Computed values

Ni2Pd9AgTe2 (space group P4/mmm, #123) was studied in DFT (r2SCAN) (remark: the magnetic order is undecided), where its magnetic moment equals 0.15 μ_B/atom.

HfZrTi2Mn8 (space group Cm) was studied in DFT (r2SCAN), where its magnetic moment equals 0.69 μ_B/atom.

Within r2SCAN+U, PtAu2CrO6 (space group Cccm, #66) (remark: the magnetic order is undecided) is found to have a magnetic moment of 0.24 μ_B/atom.

PtSiO4 (space group P-31m) was studied in DFT (r2SCAN), where its magnetic moment equals 0.00 μ_B/atom.

Sr2Gd2O5 (space group Cmcm) was studied in DFT (r2SCAN), where its magnetic moment equals 0.00 μ_B/atom.

Within DFT (r2SCAN), NaLi6Ni2N3 (space group P-3m1, #164) is found to have a magnetic moment of 0.00 μ_B/atom.

Mg2HfV (space group P4/nmm, #129) was studied in DFT (r2SCAN), where its magnetic moment equals 0.00 μ_B/atom.

Fr3NaPt2BiSb3 (space group Pm, #6) was studied in r2SCAN+rVV10, where its magnetic moment equals 0.00 μ_B/atom.

Mo2Ni3Si (space group P63/mmc) was studied in DFT (r2SCAN) (remark: the magnetic order is undecided), where its magnetic moment equals 0.24 μ_B/atom.

Within r2SCAN+rVV10, CoAgAs (space group I4/mmm, #139) is found to have a magnetic moment of 0.00 μ_B/atom.

Within r2SCAN+rVV10, ScMg3Pd4BiTe3 (space group P-43m, #215) is found to have a magnetic moment of 0.00 μ_B/atom.

SnSb4Se4 (space group P-3m1) was studied in optB86b-vdW, where its magnetic moment equals 0.00 μ_B/atom.

Within DFT (r2SCAN), Ag2HfGeO5 (space group Pna21, #33) is found to have a magnetic moment of 0.00 μ_B/atom.

GeIr2O5 (space group P1, #1) was studied in DFT (r2SCAN) (remark: the magnetic order is undecided), where its magnetic moment equals 0.01 μ_B/atom.

MnPd8 (space group I4/mmm) was studied in DFT (r2SCAN), where its magnetic moment equals 0.75 μ_B/atom.

Within r2SCAN+D4, TeS2 (space group P-3m1) is found to have a magnetic moment of 0.00 μ_B/atom.

Within r2SCAN+rVV10, WOI2 (space group C2/m, #12) (remark: the magnetic order is undecided) is found to have a magnetic moment of 0.00 μ_B/atom.

Within hybrid DFT (HSE06), Fe2GeO5 (space group P-1, #2) is found to have a magnetic moment of 0.00 μ_B/atom.

HfNiAs2 (space group P-6m2) was studied in r2SCAN+rVV10, where its magnetic moment equals 0.00 μ_B/atom.

Within DFT (r2SCAN), scheelite-type thorium germanate is found to have a magnetic moment of 0.00 μ_B/atom.

Ru3Pd (space group R-3m, #166) was studied in DFT (r2SCAN) (remark: the magnetic order is undecided), where its magnetic moment equals 0.07 μ_B/atom.

sodium niobate (space group C2/c, #15) was studied in DFT (r2SCAN), where its magnetic moment equals 0.00 μ_B/atom.

metaboric acid (space group P32, #145) was studied in r2SCAN+rVV10, where its magnetic moment equals 0.00 μ_B/atom.

Mn2SnGe (space group Imm2, #44) was studied in DFT (r2SCAN), where its magnetic moment equals 0.00 μ_B/atom.